Simulation summary

## Fe1 Mn1 Ni1 Pd1 (#156)
PBEsol+DMFT results
largest screened d-shell local moment in the paramagnetic phase: 0.867 Bohr magnetons
highest instantaneous on-site magnetic moment of the d electrons: 2.301 Bohr magnetons

## cubic perovskite strontium ferrate(IV) (#221), Al substitutional on Fe (Al_Fe), substitution level 1/8
PBEsol+DMFT results
largest screened d-shell local moment in the paramagnetic phase: 3.726 Bohr magnetons
highest instantaneous on-site magnetic moment of the d electrons: 3.888 Bohr magnetons

## Fe3 V1 Zr2 (#194)
PBEsol+DMFT results
largest screened d-shell local moment in the paramagnetic phase: 0.495 Bohr magnetons
highest instantaneous on-site magnetic moment of the d electrons: 1.875 Bohr magnetons

## Ir1 Nb4 Ti4 (#139)
PBEsol+DMFT results
largest screened d-shell local moment in the paramagnetic phase: 0.172 Bohr magnetons
highest instantaneous on-site magnetic moment of the d electrons: 1.752 Bohr magnetons
effective mass enhancement: 1.152

## Co1 Sn2 Zr6 (#189), neutral Co on the Sn site (Co_Sn), 27-atom host supercell
PBEsol+DMFT results
largest screened d-shell local moment in the paramagnetic phase: 0.366 Bohr magnetons
highest instantaneous on-site magnetic moment of the d electrons: 1.516 Bohr magnetons

## Sr3Ti2O6 (I4/mmm)
PBEsol+DMFT results
largest screened d-shell local moment in the paramagnetic phase: 0.211 Bohr magnetons
highest instantaneous on-site magnetic moment of the d electrons: 1.318 Bohr magnetons

## Al1 Fe2 Ga1 (#123), neutral Al monovacancy (V_Al), 32-atom host supercell
PBEsol+DMFT results
largest screened d-shell local moment in the paramagnetic phase: 1.384 Bohr magnetons
highest instantaneous on-site magnetic moment of the d electrons: 2.099 Bohr magnetons

## In1 Ru4 Sc5 (#123)
PBEsol+DMFT results
largest screened d-shell local moment in the paramagnetic phase: 0.089 Bohr magnetons
highest instantaneous on-site magnetic moment of the d electrons: 1.436 Bohr magnetons
effective mass enhancement: 1.067

## A15 V3Ge
PBEsol+DMFT results
largest screened d-shell local moment in the paramagnetic phase: 0.314 Bohr magnetons
highest instantaneous on-site magnetic moment of the d electrons: 1.886 Bohr magnetons

## Co1 Mn2 Sn1 (#216)
PBEsol+DMFT results
largest screened d-shell local moment in the paramagnetic phase: 3.560 Bohr magnetons
highest instantaneous on-site magnetic moment of the d electrons: 3.709 Bohr magnetons

## Ca2 N2 Rh1 (#139)
PBEsol+DMFT results
largest screened d-shell local moment in the paramagnetic phase: 0.274 Bohr magnetons
highest instantaneous on-site magnetic moment of the d electrons: 1.279 Bohr magnetons

## Fe6 Ge4 Mg1, (0001) thin film, about 13 Å thick, orientation given in the ordered crystal's axes, with silicon in place of the outermost germanium
PBEsol+DMFT results
largest screened d-shell local moment in the paramagnetic phase: 1.607 Bohr magnetons
highest instantaneous on-site magnetic moment of the d electrons: 2.248 Bohr magnetons
effective mass enhancement: 3.420

## B2 Mn2 Zr1 (#139), neutral B self-interstitial (B_i), 25-atom host supercell
PBEsol+DMFT results
largest screened d-shell local moment in the paramagnetic phase: 1.118 Bohr magnetons
highest instantaneous on-site magnetic moment of the d electrons: 2.201 Bohr magnetons

## Co4Pt5Cu (P4/mmm), Fe substituting for Co (site 2 of 2), 25% Fe
PBEsol+DMFT results
largest screened d-shell local moment in the paramagnetic phase: 2.709 Bohr magnetons
highest instantaneous on-site magnetic moment of the d electrons: 2.911 Bohr magnetons

## Ba3 Fe2 O9 Sc1 (#164), neutral Sc on the Ba site (Sc_Ba) (site 2 of 2), 30-atom host supercell
PBEsol+DMFT results
largest screened d-shell local moment in the paramagnetic phase: 4.612 Bohr magnetons
highest instantaneous on-site magnetic moment of the d electrons: 4.651 Bohr magnetons

## Ir11 Mn1 Sn12 (#162)
PBEsol+DMFT results
largest screened d-shell local moment in the paramagnetic phase: 3.494 Bohr magnetons
highest instantaneous on-site magnetic moment of the d electrons: 3.635 Bohr magnetons